Simulation summary

Calculations on the reaction Y* + 3 F* + Al(CH3)3(g) → Y vacancy + YF2(CH3)(g) + AlF(CH3)2(g) at a top Y atom (originally bonded to 3 O and 3 F) on fluorinated bixbyite Y₂O₃(111) with 3.1 F/nm² (1.94 nm^2 surface supercell) with r²SCAN+rVV10 (remark: this method missed its lab check on which materials etch) yield a ΔE_overall per atom removed of 9.30 eV.
Calculations on the balanced reaction RhF₆(g) + 3 HCOOH(g) ⟶ Rh(s) + 6 HF(g) + 3 CO₂(g) with rev-vdW-DF2 (remark: this method missed its lab check, putting depositions too far uphill) yield an electronic energy change of the reaction, ΔE of -7.25 eV, a reaction Gibbs energy at 200 °C with all gaseous species at partial pressures of 1 bar of -10.59 eV, a reaction Gibbs energy at 300 °C with all gaseous species at partial pressures of 1 bar of -11.24 eV and a reaction Gibbs energy at 400 °C with all gaseous species at partial pressures of 1 bar of -11.90 eV.
With transition-state theory on CCSD(T)//ωB97M-V, we obtain for the gas-phase reaction Ge(OEt)2 → GeH(OEt) + MeCHO (remark: not checked against measurements; the saddle lies below the separated products) a log10 of the first-order rate coefficient at the high-pressure limit, in s⁻¹, at 200 °C of -3.7, a log10 of the first-order rate coefficient at the high-pressure limit, in s⁻¹, at 300 °C of -0.7 and a log10 of the first-order rate coefficient at the high-pressure limit, in s⁻¹, at 400 °C of 1.4.
Calculations on the Σ11(113) [11̄0]-axis symmetric tilt boundary in face-centered cubic copper with r2SCAN yield a min. Cu-Cu interatomic distance, d_min of 2.39 Å.
With r²SCAN+rVV10//rev-vdW-DF2, we obtain for cyclo[C(CH₂CH₃)CH₂CH₂CHCHCH]* on Ru(101̄5) (remark: the same calculation in rev-vdW-DF2 missed its lab check) an adsorption energy (negative values indicate binding) of -3.62 eV and a formation energy relative to CH₄(g) and H₂(g) of 5.02 eV.
With r2SCAN, we obtain for polar o-Hf₀.₅Zr₀.₅O₂ with 12.5% of the cations replaced by Lu and 3.12% of the O sites left vacant as compensation (zero stress, single Hf₁₄Zr₁₄Lu₄O₆₂ SQS, homogeneous polarization switching via the tetragonal phase) (remark: not checked against measurements) an energy barrier to polarisation reversal, ΔEb of 29.0 meV per formula unit, a relative energy of the reversed state (initial state = 0, dopants not redistributed) of 26.1 meV per formula unit and a Ps along c (ΔP/2) of 36.9 μC cm⁻².
Calculations on the MoO(NH₂)Cl₂(ad) → MoO(HCl)(NH)Cl(ad) step on the Mo/N termination of β-Mo₂N(001) with harmonic transition-state theory on RPBE//rev-vdW-DF2 yield a log10 k_fwd (s⁻¹) at 200 °C of -10.6, a log10 k_fwd (s⁻¹) at 300 °C of -6.3, a log10 k_fwd (s⁻¹) at 400 °C of -3.3 and a common logarithm of the rate constant of the back reaction in s⁻¹ at 300 °C of 12.5.
With r²SCAN-D4//ωB97X-D3(BJ), we obtain for the reaction OsO₃F(g) → OsO₃(g) + F(g) (remark: not checked against measurements) a bond dissociation energy (BDE) at 0 K of 3.10 eV.
Calculations on the etch step (*Si)GeF3 + F2(g) → *SiF + GeF4(g) (F2 breaking the last Ge-Si back bond; once the site has reacted with 2 F2; Ge in place of the reacting Si atom) on Si(100)-(2×1) surface with every surface dimer terminated by one F per atom (1.18 nm^2 surface supercell) with r²SCAN+rVV10 (remark: not checked against measurements) yield an initial-state adsorption energy E_ads (negative values indicate binding) of -0.13 eV and a reaction energy ΔE = E(separated products) − E(separated reactants) of -6.17 eV.
With PBEsol on r²SCAN geometries, we obtain for O on N's site (in the electrode's outer plane; nearest its centre are O at 0.0 Å, Ta at 2.1 Å and Ta at 2.2 Å) in a stack of monoclinic HfO2(001) between TaN(001) electrodes (remark: atoms' shifts narrowly missed their lab check; one small model of the interface; the stack has a lower, rebuilt form) a defect-induced initial-state N 1s binding-energy shift averaged over 2 atoms 3.2 Å from the defect center of 0.03 eV.
With HSE06, we obtain for a C atom (bonded to 1 H at 1.12 Å and 3 Si at 1.91 to 1.96 Å; bonded to the added H; 0.5 Å into the 4H-SiC from the interface at the C face (000-1) of 4H-SiC) at interstitial H (charge +1; at the interface at the C face (000-1) of 4H-SiC) in a stack of SiO2 on the polar faces of 4H-SiC (remark: one small model of the interface) a C IAO charge (ground state) of -1.01 e.
With HSE06, we obtain for interstitial N in zinc-blende GaAs [F-43m] (remark: a lower state may be missing; this method missed its lab check on levels) a ZPL (e⁻ capture at q = 0) of 0.53 eV, a relaxation energy for electron capture in charge state 0 of 0.50 eV, an avg. phonon energy (e⁻ capture at q = 0) of 32 meV, a Huang–Rhys factor S (lower bound, electron capture, q = 0) of 15.4 and a classical energy barrier to non-radiative electron capture by the defect in charge state 0 of 0.00 eV.
Calculations on substitutional Te on the As site in ZB InAs (charge state +1, free-carrier scattering neglected, defect concentration 1 × 10²⁰ cm⁻³) with r²SCAN + T-matrix and Boltzmann transport (remark: this method missed its lab check on dopants that give free carriers; the host's gap nearly or wholly closes in this functional) yield a lattice thermal conductivity at 300 K with defect scattering from the mass difference only of 21.3 W/m-K.
With ωB97M-V//r²SCAN+rVV10, we obtain for the reaction O-H* + Ru(dmbd)(CO)3 → O-Ru(CO)3(dmbd·H)* (Ru(dmbd)(CO)3 = tricarbonyl(2,3-dimethylbutadiene)ruthenium) on methylated amorphous SiO2 (a model of SiOCH), with 2.8 Si-CH3 and 1.4 OH per nm² (1.45 nm² cell) (remark: not checked against measurements; one patch of a glass that a learned potential made; the slab may have a lower form) a final-state energy with products adsorbed, relative to reactants at infinite separation of -0.73 eV.
Calculations on the aqueous conversion of [Zn(OH)2(H2O)3] (trigonal bipyramidal, singlet) to [Zn(OH)2(H2O)4] (octahedral, singlet) (balanced with H2O(l)) with ωB97M-V/SMD//B3LYP-D4 with 12 explicit outer waters and a learned potential's vibrations (remark: not checked against measurements; unsure by about 10 kJ/mol) yield a standard Gibbs energy change at 25 °C of 17.0 kJ/mol.
Calculations on AlMe adsorbed on hydroxylated α-Al2O3(0001), with 15.3 bridging OH per nm² (molecularly adsorbed at 0.73 per nm²) with HSE06-D3//r²SCAN+rVV10 (remark: not checked against measurements; at best metastable, as a reacted form is lower in r2SCAN+rVV10; a bond of the surface opens) yield an E_ads (negative for stable adsorption) of -1.05 eV.